Crystal; Space group; System; Method; Calculated energy gap [eV]
Pb3Cd2S5; C2/m; -; AM05; 0.80
LaAuN; P4/nmm, #129; (100) surface plane, 9.1 Å slab; HSE06; 0.00
IrNiO4; -; (001)-oriented film, ~10 Å thick, indexed on the ordered crystal's axes, outermost O replaced by N; LDA; 0.00
Na2Ta2SeS3; P3m1, #156; -; HISS; 1.09
YbZnPb; P6_3mc, #186; (10-10) surface plane, 8.1 Å slab; HSE06; 0.00
Zr4N; Cmce, #64; -; HSE06; 0.00
Na2LiBa3SbBi2; Amm2, #38; -; HSE06; 1.19
MnFe2Ga; Immm, #71; -; HSE06; 0.00
Pd6Sb2P; P-62m; (10-10) surface, 18.0 Å film; HSE06; 0.00
Zr2PdSi2; Immm, #71; -; HSE06; 0.00
FeCo3Ni12; Amm2, #38; -; r2SCAN; 0.00
TaOI2; C2/m, #12; -; mTASK; 1.51
Ba2Pb2HfZr3O12; P-4m2; -; HSE06; 4.30
ScRuIn; -; (10-10) film, about 11 Å thick (on the ordered crystal's own axes), with Ge for the outermost In; HSE03; 0.00
La5P4As; -; (001) film, about 11 Å thick ({110} on the underlying cubic axes), with Sc for the outermost La; r2SCAN; 0.00
SnZnO2; Pm, #6; (010) surface plane, 15.3 Å slab; HSE06; 1.81